Simulation summary

Within r2SCAN meta-GGA, Ir4Ni [Immm, No. 71] is found to have a volume of 13.5 Å³/atom.
Within r2SCAN meta-GGA, Zr4AgGa [I422, No. 97] (uniaxially strained by -2.4% along [100]) is found to have a density of states within about 0.2 eV of the Fermi level of 1.082 states/eV per atom, an energy relative to the unstrained cell of 3.208 meV/atom and a uniaxial stress, positive in tension of -1.696 GPa.
Within N12, CdHgSeTe [Pm, No. 6] (uniaxially strained by -1.6% along [001]) is found to have a lowest optical phonon at the zone centre (negative if imaginary) of 21.56 cm⁻¹.
SrLa2Se4 [Fd-3m, No. 227] was studied in HSE06 hybrid DFT, where its theoretical band gap equals 3.13 eV.
Hg4SiGe3 [R3m, No. 160] was studied in MS0, where its density of states within about 0.2 eV of the Fermi level equals 0.426 states/eV per atom.
Within B3LYP, MgK2ZnF6 [Fm-3m, No. 225] is found to have a volume of 13.4 Å³/atom.
GaAlN2 [P4/mmm, No. 123] was studied in r2SCAN meta-GGA, where its lattice constant a equals 2.924 Å, its lattice constant c equals 4.140 Å, its density equals 5.851 g/cm³, its mean distance to the nearest neighbour equals 2.068 Å, its shortest distance from N to its first shell of neighbours equals 2.068 Å and its longest distance from N to its first shell of neighbours equals 2.070 Å.
ZrNi2Cu [I4/mmm, No. 139] was studied in r2SCAN meta-GGA, where its formation energy equals -0.30 eV/atom.
AgInTe2 [I-42d] (-0.8% biaxial strain in the (100) plane) was studied in HSE06 hybrid DFT, where its theoretical smallest direct gap equals 0.987 eV, its energy relative to the unstrained cell equals 0.589 meV/atom and its mean in-plane stress, positive in tension equals -0.348 GPa. Experiment gives unstrained AgInTe2 (I-42d) a smallest direct gap of 1.12 eV (300 K, absorption).
PbBrI [R-3m, No. 166] (under 1 GPa) was studied in HISS, where its theoretical band gap equals 3.00 eV.
Sr2CaSbBr2Cl [P4/mmm, No. 123] was studied in r²SCAN+D4, where its hole mass (harmonic mean over directions) equals 0.360 m_e and its highest zone-centre vibration of the computed cell equals 196.8 cm⁻¹.
HfSnS2Se2 [Cm, No. 8] was studied in rVV10 (remark: without LO-TO splitting), where its highest zone-center phonon equals 292 cm-1.
Within r2SCAN meta-GGA, TiOsIrIn [F-43m] is found to have a formation energy of -0.47 eV/atom.
Within GGA-PBEsol, BaSrLuAsO6 [F-43m, No. 216] is found to have a static dielectric constant of 25.7.
AuCu [I41/amd, No. 141] was studied in HSE06 hybrid DFT, where its density of states within about 0.2 eV of the Fermi level equals 0.235 states/eV per atom and its mean Fermi velocity equals 13.06 10⁵ m/s.
Within r2SCAN meta-GGA, HfVTi2N4 [Cmmm, No. 65] is found to have a volume of 9.8 Å³/atom.
MgSm3Y2 [P4/mmm, No. 123] was studied in SevenNet-l3i5 (machine-learned potential), where its shear modulus (Hill average) equals 13.43 GPa, its Young's modulus (Hill average) equals 36.30 GPa, its elastic constant C11 equals 53.50 GPa, its elastic constant C12 equals 28.99 GPa, its elastic constant C13 equals 37.62 GPa and its elastic constant C33 equals 51.84 GPa.
Within PET-OMat-S (machine-learned potential), CaPt2Sn [P4/mmm, No. 123] is found to have an elastic constant C44 of 30.82 GPa, a Poisson's ratio (Hill average) of 0.388, a longitudinal speed of sound in a polycrystal of 3.441 km/s, a transverse speed of sound in a polycrystal of 1.472 km/s and an elastic Debye temperature of 183.9 K.
InGaAl4N2As4 [Cm, No. 8] was studied in r2SCAN meta-GGA, where its volume equals 19.4 Å³/atom.
Mg2Zn4Se4STe [P1, No. 1] was studied in HSE06 hybrid DFT, where its theoretical band gap equals 2.78 eV.
Zr6C2B [P-31m, No. 162] (cell parameters taken from Zr6C2N) was studied in HSE06 hybrid DFT, where its theoretical band gap equals 0.00 eV.
Within r2SCAN meta-GGA, SnSbSe [Pmn21, No. 31] is found to have a density of states within about 0.2 eV of the Fermi level of 0.390 states/eV per atom, a Drude plasma energy (mean over directions) of 3.371 eV and a resistivity times mean free path, ρλ (mean over directions) of 26.53 10⁻¹⁶ Ω m².
Within HSE06 hybrid DFT, RbInO2 [R-3m, No. 166] (uniaxially strained by -1.5% along [0001]) is found to have a theoretical smallest direct gap of 3.842 eV.
CdZn4Te4S [I-4, No. 82] was studied in DFT-LDA (remark: without LO-TO splitting), where its highest zone-center phonon equals 298 cm-1.